tetragonal Cu2RhY3 [P4/mmm] / r2SCAN / energy width ΔE of the hyperbolic window 0.00 eV / avg. Im ε_inter for λ from 800 to 2500 nm 28
tetragonal AuCa2Si3Zn4 [P-4m2] / r2SCAN / volume-normalized absorption cross section of a small nanosphere in water (400–700 nm) 11 μm²/μm³ / volume-normalized absorption cross section of a small nanosphere in water (700–1350 nm) 7.9 μm²/μm³
monoclinic C3Hf2Sn3Ti4 [C2/c] / r2SCAN / ω_p 3.78 eV / rms electron group velocity at E_F 4.68 ×10⁵ m/s / product of electrical resistivity ρ and carrier mean free path λ 17.2 ×10⁻¹⁶ Ω m² / ħω_p,min 2.92 eV / largest principal plasma frequency 4.14 eV / product of bulk resistivity and mean free path (ρ_0λ) along the optimal axis 14.1 ×10⁻¹⁶ Ω m²
cubic N12Sr3W5 [Ia-3d] / HSE06 / theoretical minimum direct band gap 1.69 eV / theoretical energy gap including spin-orbit interaction 1.66 eV / theoretical smallest direct gap including spin–orbit coupling (SOC) 1.66 eV
monoclinic O6SnSr2Y [P2_1/c] / r2SCAN / volume magnetization μ_0M 0.080 T / spin polarization at the Fermi level -100 %
monoclinic As2CsO8Ta [C2/m] / r2SCAN shifted to the HSE06 gap / refractive index in the long-wavelength limit 1.71 / high-frequency relative permittivity 2.93 / refractive index at 589 nm 1.74 / long-wavelength refractive-index anisotropy 0.032 / optical birefringence at 589 nm 0.033 / Abbe's number 38
triclinic CoO7P2Zn [P-1] / r2SCAN+U / magnitude of e²qQ/h at the Co site 99.3 MHz / maximum cobalt nuclear quadrupole resonance (NQR) frequency 21.2 MHz
orthorhombic Cs2Te3 [Cmc2_1] / r2SCAN+rVV10 / energy offset between the first and second valence bands 0.03 eV